Q: What does DFT (PBE) give for Sr<sub>2</sub>Co<sub>2</sub>Ge (#43)?
A: The largest atomic spin magnetic moment is 0.820 μ_B.